Calculated properties

clean monoclinic HfO2(-111) surface, O atom (in ClOS; bonded to S, and to Hf of the surface) of reacted SOCl2 (split into ClOS (on Hf and O) and Cl (on Hf)), at a coverage of 0.76/nm² by HSE06 ΔSCF on r²SCAN+rVV10 geometries (remark: its lab check passed, but had no case like this; other products may be lower) → O 1s core-level binding energy (CLBE, from the surface's pre-adsorption vacuum level, aligned to one measured peak) 537.90 eV, oxygen 1s core-electron binding energy shift (ΔCEBE) from the same level in the substrate 2.41 eV